Relaxed structures from a DFT study of interstitial Ag at the perfect screw dislocation in ZnS (F-43m)

They can include metastable forms and reference structures, such as a clean host or a free molecule. Learned potentials proposed many of the starting structures, and made any amorphous part.

The host alone in the dipole's cell (288 S and 288 Zn atoms), relaxed in r2SCAN:
576
Lattice="20.1315 -18.6379 1.9058 19.5898 18.6379 -1.9058 0 0 15.2456" pbc="T T T"
Zn 24.976 6.637 -0.653
Zn 13.947 9.66 -0.686
Zn 27.185 9.742 -0.749
S 24.98 8.969 -0.603
S 13.948 11.987 -0.636
S 22.778 5.848 -0.538
Zn 18.36 6.574 -0.529
S 18.363 8.907 -0.539
Zn 20.558 9.703 -0.512
S 20.55 12.035 -0.396
Zn 16.138 12.771 -0.438
Zn 22.743 12.833 -0.432
S 16.1 15.095 -0.188
S 22.698 15.162 -0.204
Zn 18.28 15.902 -0.133
S 1.879 -0.384 0.165
Zn 4.059 0.426 0.216
Zn 37.176 0.352 0.248
S 34.99 -0.457 0.335
Zn 11.922 -2.743 0.399
S 8.47 -0.35 0.409
S 4.03 2.75 0.444
S 29.67 -3.431 0.544
Zn 32.725 3.447 0.636
Zn 6.22 3.538 0.618
Zn 30.496 0.354 0.746
S 6.224 5.866 0.666
Zn 29.656 -5.763 0.779
S 30.516 2.682 0.839
S 32.711 5.784 0.784
Zn 8.432 6.613 0.886
Zn 10.633 9.719 0.948
Zn 28.293 6.613 1.019
Zn 9.796 -5.763 1.126
S 10.655 2.682 1.066
S 12.851 5.784 1.121
S 28.29 8.949 1.129
Zn 10.636 0.354 1.158
S 26.085 5.866 1.239
S 15.056 8.886 1.233
S 7.593 -6.558 1.307
Zn 12.865 3.447 1.269
Zn 26.081 3.538 1.287
Zn 15.055 6.554 1.28
Zn 23.867 9.735 1.319
S 9.809 -3.43 1.361
S 17.285 2.682 1.444
S 19.472 5.813 1.383
Zn 21.667 6.61 1.37
S 21.67 8.943 1.386
Zn 17.253 9.671 1.365
Zn 31.783 -2.743 1.506
S 28.33 -0.35 1.495
S 23.891 2.75 1.461
Zn 19.477 3.481 1.491
S 17.247 12.001 1.464
S 23.862 12.068 1.452
Zn 19.437 12.801 1.523
Zn 5.293 -2.665 1.635
S 15.129 -0.457 1.569
S 21.74 -0.384 1.74
Zn 17.315 0.352 1.657
Zn 23.92 0.425 1.689
Zn 21.577 15.935 1.731
S 19.393 15.128 1.751
S 19.664 -3.51 2.059
Zn 15.257 -2.763 2.074
Zn 21.848 -2.703 2.079
S 5.168 -0.359 2.104
S 38.302 -0.418 2.123
Zn 0.765 0.39 2.094
S 26.283 -3.449 2.224
Zn 19.748 -15.157 2.319
S 17.518 -6.637 2.346
Zn 19.708 -5.837 2.287
S 13.085 -3.557 2.31
Zn 28.453 -2.62 2.295
Zn 33.844 0.311 2.291
Zn 7.338 0.449 2.318
S 17.556 -15.956 2.366
S 19.743 -12.825 2.427
Zn 21.938 -12.028 2.44
S 21.941 -9.695 2.424
Zn 17.524 -8.967 2.446
S 24.133 -6.57 2.359
Zn 15.326 -12.084 2.531
Zn 24.138 -8.903 2.491
Zn 26.334 -5.786 2.472
S 31.667 -0.519 2.501
S 33.83 2.653 2.509
S 7.334 2.768 2.535
S 15.327 -9.752 2.577
Zn 13.107 -5.872 2.552
S 28.561 -9.689 2.681
S 30.764 -6.584 2.73
Zn 31.606 6.581 2.717
Zn 29.399 3.482 2.79
S 9.54 5.817 2.821
Zn 10.904 -8.919 2.862
Zn 9.538 3.482 2.926
S 29.401 5.817 2.895
S 11.739 8.917 2.885
S 10.904 -6.583 2.986
Zn 11.746 6.582 2.999
Zn 13.947 9.66 3.125
Zn 27.185 9.742 3.062
Zn 32.967 -5.872 3.164
Zn 6.473 -5.786 3.245
S 11.806 -0.519 3.215
S 13.969 2.653 3.207
S 27.195 2.768 3.181
S 16.163 5.781 3.202
Zn 24.976 6.637 3.159
S 24.98 8.969 3.208
S 13.948 11.987 3.175
Zn 16.167 3.446 3.328
S 22.778 5.848 3.273
Zn 18.36 6.574 3.282
S 18.363 8.907 3.273
Zn 20.558 9.703 3.299
S 32.946 -3.557 3.405
Zn 8.592 -2.621 3.42
Zn 13.983 0.311 3.425
Zn 27.199 0.45 3.398
S 20.591 2.717 3.41
Zn 22.781 3.518 3.363
S 20.55 12.035 3.416
Zn 16.138 12.771 3.374
Zn 22.743 12.833 3.379
S 6.423 -3.449 3.492
Zn 35.118 -2.763 3.642
S 18.441 -0.418 3.594
S 25.029 -0.359 3.612
Zn 20.625 0.39 3.623
S 16.101 15.095 3.623
S 22.698 15.162 3.607
Zn 18.28 15.902 3.679
Zn 18.551 -2.736 3.943
S 16.371 -3.543 3.999
S 22.968 -3.476 4.015
S 1.879 -0.384 3.977
Zn 4.059 0.426 4.028
Zn 25.153 -2.665 4.081
S 34.99 -0.457 4.147
Zn 37.176 0.352 4.059
S 20.862 -15.921 4.212
S 20.821 -6.603 4.206
Zn 16.409 -5.867 4.248
Zn 23.014 -5.805 4.243
Zn 11.922 -2.743 4.21
S 8.47 -0.35 4.221
Zn 16.438 -15.192 4.294
Zn 23.052 -15.12 4.258
S 23.049 -12.79 4.348
Zn 18.631 -12.064 4.34
S 18.633 -9.731 4.349
Zn 20.828 -8.935 4.322
S 4.03 2.75 4.255
S 16.434 -12.857 4.42
S 25.251 -9.669 4.414
S 14.218 -6.651 4.447
S 27.453 -6.558 4.41
S 29.67 -3.431 4.355
Zn 32.725 3.447 4.448
Zn 6.22 3.538 4.429
Zn 25.246 -12.001 4.463
Zn 14.218 -8.979 4.497
S 6.224 5.866 4.477
Zn 27.456 -8.896 4.56
Zn 29.656 -5.763 4.59
Zn 30.496 0.354 4.558
S 32.711 5.784 4.595
S 12.01 -9.721 4.737
S 30.516 2.682 4.651
Zn 8.432 6.613 4.697
Zn 28.293 6.613 4.83
Zn 10.633 9.719 4.76
Zn 9.796 -5.763 4.938
S 10.655 2.682 4.877
S 12.851 5.784 4.933
S 28.29 8.949 4.941
Zn 10.636 0.354 4.97
S 15.056 8.886 5.044
S 7.593 -6.558 5.118
Zn 12.865 3.447 5.08
Zn 26.081 3.537 5.098
S 26.085 5.866 5.05
Zn 15.055 6.554 5.091
Zn 23.867 9.735 5.13
S 9.809 -3.43 5.172
S 19.472 5.813 5.195
Zn 21.667 6.61 5.182
S 21.67 8.943 5.198
Zn 17.253 9.671 5.176
Zn 31.783 -2.742 5.317
S 28.33 -0.35 5.307
S 17.285 2.682 5.256
S 23.891 2.75 5.273
Zn 19.477 3.481 5.303
S 17.247 12.001 5.275
S 23.862 12.068 5.263
Zn 19.437 12.801 5.335
Zn 5.293 -2.665 5.446
S 15.129 -0.457 5.381
Zn 17.315 0.352 5.468
Zn 23.92 0.425 5.5
Zn 21.577 15.935 5.543
S 21.74 -0.384 5.551
S 19.393 15.128 5.562
S 19.664 -3.51 5.871
Zn 15.257 -2.762 5.886
Zn 21.848 -2.703 5.891
S 5.168 -0.359 5.916
S 38.302 -0.418 5.934
Zn 0.765 0.39 5.905
S 26.283 -3.449 6.036
Zn 19.748 -15.157 6.131
Zn 19.708 -5.837 6.099
S 13.085 -3.557 6.122
Zn 28.452 -2.62 6.106
Zn 33.844 0.311 6.102
Zn 7.338 0.449 6.129
S 17.556 -15.956 6.178
S 19.743 -12.825 6.238
S 21.941 -9.695 6.235
S 17.518 -6.637 6.158
S 24.133 -6.57 6.17
Zn 15.325 -12.084 6.342
Zn 21.938 -12.028 6.251
Zn 17.524 -8.967 6.257
Zn 24.138 -8.903 6.303
Zn 26.334 -5.786 6.283
S 31.667 -0.519 6.312
S 33.83 2.653 6.321
S 7.335 2.767 6.346
S 15.327 -9.752 6.389
Zn 13.107 -5.872 6.364
S 28.561 -9.689 6.493
S 30.764 -6.584 6.542
Zn 31.606 6.582 6.528
Zn 29.399 3.482 6.601
S 9.54 5.817 6.632
Zn 10.904 -8.919 6.674
Zn 9.538 3.482 6.738
S 29.401 5.817 6.707
S 11.739 8.917 6.696
S 10.904 -6.583 6.797
Zn 11.746 6.582 6.811
Zn 13.947 9.66 6.937
Zn 27.185 9.742 6.874
Zn 32.967 -5.872 6.975
S 11.806 -0.519 7.027
S 13.969 2.653 7.018
S 27.195 2.768 6.992
S 16.163 5.781 7.013
Zn 24.975 6.637 6.97
S 24.98 8.969 7.019
S 13.948 11.987 6.987
Zn 6.474 -5.786 7.056
Zn 16.167 3.446 7.139
S 22.778 5.848 7.085
Zn 18.36 6.574 7.094
S 18.363 8.907 7.084
Zn 20.558 9.703 7.111
S 32.946 -3.557 7.217
Zn 8.592 -2.62 7.232
Zn 13.983 0.311 7.237
Zn 27.199 0.45 7.21
S 20.591 2.717 7.221
Zn 22.781 3.518 7.175
S 20.55 12.035 7.227
Zn 16.138 12.771 7.185
Zn 22.743 12.833 7.19
S 6.423 -3.449 7.303
S 18.441 -0.418 7.405
S 25.028 -0.359 7.423
Zn 20.625 0.39 7.434
S 16.1 15.095 7.435
S 22.698 15.162 7.418
Zn 35.118 -2.763 7.453
Zn 18.28 15.902 7.49
S 16.371 -3.543 7.81
S 22.968 -3.476 7.826
Zn 18.551 -2.736 7.754
S 1.879 -0.384 7.788
Zn 4.059 0.426 7.839
Zn 25.153 -2.665 7.893
Zn 37.176 0.352 7.871
S 20.862 -15.921 8.024
S 20.821 -6.603 8.018
Zn 11.922 -2.743 8.021
S 34.99 -0.457 7.958
S 8.47 -0.35 8.032
Zn 16.438 -15.192 8.105
Zn 23.052 -15.12 8.07
Zn 20.828 -8.935 8.134
Zn 16.409 -5.867 8.06
Zn 23.014 -5.805 8.054
S 4.03 2.75 8.066
S 16.434 -12.857 8.231
S 23.049 -12.79 8.16
Zn 18.631 -12.064 8.151
S 18.633 -9.731 8.161
S 25.251 -9.669 8.225
S 27.453 -6.558 8.221
S 29.67 -3.43 8.166
Zn 6.22 3.538 8.241
Zn 25.246 -12.001 8.275
Zn 14.218 -8.979 8.308
S 14.218 -6.651 8.258
Zn 32.725 3.447 8.259
S 6.224 5.866 8.289
Zn 27.456 -8.896 8.371
Zn 29.656 -5.763 8.402
Zn 30.496 0.354 8.37
S 32.711 5.784 8.406
S 12.01 -9.721 8.549
S 30.516 2.682 8.462
Zn 8.432 6.613 8.508
Zn 28.293 6.613 8.642
Zn 10.633 9.719 8.571
Zn 9.796 -5.763 8.749
S 10.655 2.682 8.688
S 12.851 5.784 8.744
Zn 10.636 0.354 8.781
S 28.29 8.949 8.752
S 7.593 -6.558 8.93
Zn 12.865 3.447 8.892
Zn 26.081 3.538 8.91
S 26.085 5.866 8.862
Zn 15.055 6.554 8.903
S 15.056 8.886 8.856
Zn 23.867 9.735 8.942
S 9.809 -3.43 8.983
S 19.472 5.813 9.006
Zn 21.667 6.61 8.993
S 21.67 8.943 9.009
Zn 17.253 9.671 8.987
Zn 31.783 -2.743 9.129
S 28.33 -0.35 9.118
S 17.285 2.682 9.067
S 23.891 2.75 9.084
Zn 19.477 3.481 9.114
S 17.247 12.001 9.087
S 23.862 12.068 9.074
Zn 19.437 12.801 9.146
S 15.129 -0.457 9.192
Zn 5.293 -2.665 9.258
Zn 17.315 0.352 9.28
Zn 23.92 0.426 9.311
S 21.74 -0.384 9.362
S 19.393 15.128 9.374
Zn 21.577 15.935 9.354
S 19.664 -3.51 9.682
Zn 15.257 -2.762 9.697
Zn 21.847 -2.703 9.702
S 5.168 -0.359 9.727
S 38.302 -0.418 9.746
Zn 0.765 0.39 9.716
S 26.283 -3.449 9.847
Zn 19.748 -15.157 9.942
Zn 19.708 -5.837 9.91
S 13.085 -3.557 9.933
Zn 28.452 -2.62 9.917
Zn 33.843 0.311 9.913
Zn 7.338 0.449 9.941
S 17.556 -15.956 9.989
S 19.743 -12.825 10.05
S 21.941 -9.695 10.047
S 17.518 -6.637 9.969
S 24.133 -6.57 9.982
Zn 21.938 -12.028 10.063
Zn 17.524 -8.967 10.069
Zn 24.138 -8.903 10.114
Zn 26.334 -5.787 10.095
S 31.667 -0.519 10.124
S 33.83 2.653 10.132
Zn 15.326 -12.084 10.154
S 15.327 -9.752 10.2
Zn 13.107 -5.872 10.175
S 7.335 2.768 10.158
S 28.561 -9.689 10.304
Zn 31.606 6.582 10.34
S 30.764 -6.583 10.353
Zn 29.399 3.482 10.413
S 9.54 5.817 10.444
Zn 10.904 -8.919 10.485
Zn 9.538 3.482 10.549
S 29.401 5.817 10.518
S 11.74 8.917 10.507
S 10.904 -6.583 10.609
Zn 11.746 6.582 10.622
Zn 13.947 9.66 10.748
Zn 27.185 9.742 10.685
Zn 32.967 -5.872 10.787
S 11.806 -0.519 10.838
S 13.969 2.653 10.829
S 27.195 2.768 10.804
S 16.163 5.781 10.825
Zn 24.976 6.637 10.781
S 24.98 8.969 10.831
S 13.948 11.987 10.798
Zn 6.473 -5.786 10.867
S 22.778 5.848 10.896
Zn 18.36 6.574 10.905
S 18.363 8.907 10.896
Zn 20.558 9.703 10.922
S 32.946 -3.557 11.028
Zn 8.592 -2.62 11.043
Zn 13.983 0.311 11.048
Zn 27.199 0.449 11.021
S 20.591 2.717 11.032
Zn 16.167 3.446 10.951
Zn 22.781 3.518 10.986
S 20.55 12.035 11.039
Zn 16.138 12.771 10.997
Zn 22.743 12.833 11.002
S 6.423 -3.449 11.115
S 18.441 -0.418 11.216
S 25.028 -0.359 11.235
Zn 20.625 0.39 11.246
S 16.1 15.095 11.246
S 22.698 15.162 11.23
Zn 35.118 -2.763 11.265
Zn 18.28 15.902 11.302
S 16.371 -3.543 11.621
S 22.968 -3.476 11.638
Zn 18.55 -2.736 11.566
S 1.879 -0.384 11.599
Zn 25.153 -2.665 11.704
Zn 4.059 0.426 11.651
Zn 37.176 0.352 11.682
S 20.862 -15.921 11.835
S 20.821 -6.603 11.829
Zn 11.922 -2.743 11.833
S 34.99 -0.457 11.77
S 8.47 -0.35 11.844
Zn 16.438 -15.192 11.917
Zn 23.052 -15.12 11.881
Zn 20.828 -8.935 11.945
Zn 16.409 -5.867 11.871
Zn 23.014 -5.805 11.866
S 4.03 2.75 11.878
S 16.434 -12.857 12.043
S 23.049 -12.79 11.971
Zn 18.631 -12.064 11.963
S 18.633 -9.731 11.972
S 25.251 -9.669 12.037
S 27.453 -6.558 12.032
S 29.67 -3.43 11.978
Zn 25.246 -12.001 12.086
Zn 14.218 -8.978 12.119
S 14.218 -6.651 12.069
Zn 32.725 3.447 12.07
Zn 6.22 3.538 12.052
S 6.224 5.866 12.1
Zn 27.456 -8.896 12.183
Zn 29.656 -5.763 12.213
Zn 30.496 0.354 12.181
S 32.711 5.784 12.218
S 30.516 2.682 12.273
Zn 8.432 6.613 12.32
S 12.01 -9.721 12.36
Zn 10.633 9.719 12.383
S 10.655 2.682 12.5
Zn 28.293 6.613 12.453
Zn 9.796 -5.763 12.56
Zn 10.636 0.354 12.593
S 12.851 5.784 12.555
S 28.29 8.949 12.564
S 7.593 -6.558 12.741
Zn 12.865 3.447 12.703
Zn 26.081 3.538 12.721
S 26.085 5.866 12.673
Zn 15.055 6.554 12.714
S 15.056 8.886 12.667
S 9.809 -3.43 12.795
S 19.472 5.813 12.818
Zn 21.667 6.61 12.805
S 21.67 8.943 12.821
Zn 17.253 9.671 12.799
Zn 23.867 9.735 12.753
Zn 31.782 -2.743 12.94
S 28.33 -0.35 12.93
S 17.285 2.682 12.878
S 23.891 2.75 12.896
Zn 19.477 3.481 12.925
S 17.247 12.001 12.898
S 23.862 12.068 12.886
S 15.129 -0.457 13.003
Zn 19.437 12.801 12.957
Zn 5.293 -2.665 13.069
Zn 17.315 0.352 13.091
Zn 23.92 0.426 13.123
S 21.74 -0.384 13.174
S 19.393 15.128 13.185
Zn 21.577 15.935 13.165
S 19.664 -3.51 13.494
Zn 15.257 -2.763 13.508
Zn 21.848 -2.703 13.514
S 5.168 -0.359 13.539
Zn 0.765 0.39 13.528
S 38.302 -0.418 13.557
Zn 19.708 -5.837 13.722
S 13.085 -3.557 13.745
S 26.283 -3.449 13.659
Zn 28.453 -2.62 13.729
Zn 33.844 0.311 13.725
S 17.556 -15.956 13.801
Zn 19.748 -15.157 13.754
S 17.518 -6.637 13.781
S 24.133 -6.57 13.793
Zn 7.338 0.449 13.752
S 19.743 -12.825 13.861
Zn 21.938 -12.028 13.874
S 21.941 -9.695 13.858
Zn 17.524 -8.967 13.88
Zn 24.138 -8.903 13.926
Zn 26.334 -5.786 13.906
S 31.667 -0.519 13.935
S 33.83 2.653 13.944
Zn 15.326 -12.084 13.965
S 15.327 -9.752 14.012
Zn 13.107 -5.872 13.987
S 7.335 2.767 13.969
S 28.561 -9.689 14.115
S 30.764 -6.583 14.165
Zn 29.399 3.482 14.224
Zn 31.606 6.581 14.151
Zn 10.903 -8.919 14.296
S 9.54 5.817 14.255
S 29.401 5.817 14.329
S 11.74 8.917 14.319
S 10.903 -6.583 14.42
Zn 9.538 3.482 14.36
Zn 11.746 6.582 14.434
Zn 32.967 -5.872 14.598
S 11.806 -0.519 14.65
S 13.969 2.653 14.641
S 27.195 2.768 14.615
S 16.163 5.781 14.636
Zn 6.473 -5.786 14.679
S 32.946 -3.557 14.84
Zn 27.199 0.449 14.832
S 20.591 2.717 14.844
Zn 16.167 3.446 14.762
Zn 22.781 3.518 14.798
S 6.423 -3.449 14.926
Zn 8.592 -2.62 14.854
Zn 13.983 0.311 14.86
S 18.441 -0.418 15.028
S 25.028 -0.359 15.046
Zn 35.118 -2.763 15.076
Zn 20.625 0.39 15.057
S 16.371 -3.543 15.433
S 22.968 -3.476 15.449
Zn 18.55 -2.736 15.377
Zn 25.153 -2.665 15.516
S 20.862 -15.921 15.646
S 20.821 -6.603 15.64
Zn 16.438 -15.192 15.728
Zn 23.052 -15.12 15.693
Zn 16.409 -5.867 15.682
Zn 23.014 -5.805 15.677
S 23.049 -12.79 15.783
Zn 18.631 -12.064 15.774
S 18.633 -9.731 15.783
S 25.251 -9.669 15.848
Zn 20.828 -8.935 15.757
S 27.453 -6.558 15.844
S 16.434 -12.857 15.854
Zn 25.246 -12.001 15.898
Zn 14.218 -8.978 15.931
S 14.218 -6.651 15.881
Zn 27.456 -8.896 15.994
S 12.01 -9.721 16.172
